When a Ge$_{2}$SeTe(11$\bar{2}$0) slab (#160) (film thickness 8.2 Å) is calculated with DFT-LDA, the EA is 4.2 eV.
When the (100) surface of Zn4O3S (I-42m) (9.6 Å film) is calculated with BLYP, the EA is 3.7 eV.
We ran BEEF-vdW on a Mg$_{3}$MnO$_{4}$(100) slab (#139) (film thickness 6.4 Å) (remark: not the ground state) and found that its EA is 2.5 eV.
When a CoSb$_{2}$O$_{6}$(10$\bar{1}$0) slab (#162) (film thickness 9.0 Å) is calculated with HSE06 hybrid DFT (remark: not the ground state), the EA is 5.5 eV.
When a PbO$_{2}$(001) slab (#62) (film thickness 14.1 Å) is calculated with DFT (PBEsol) (remark: doubtful: the cells may differ in a second way, such as a distortion that only some of them made, so their differences needn't come from the stated change), the EA is 7.8 eV.
We ran HSE06 hybrid DFT on the (100) facet of CaPtH4 (calcium platinum hydride) (#71) (7.7 Å thin film) and found that its EA is 3.4 eV.
We ran r2SCAN meta-GGA on a thin film exposing the (101) face of BaCo$_{2}$N$_{2}$ (thickness ≈ 8 Å, indices referred to the ordered cell, Cu substituted for the outermost Co) (remark: doubtful) and found that its EA is 2.7 eV.
We ran DFT-LDA on an Al$_{4}$N$_{2}$PAs(11$\bar{2}$0) slab (#156) (film thickness 3.5 Å) and found that its EA is 3.2 eV.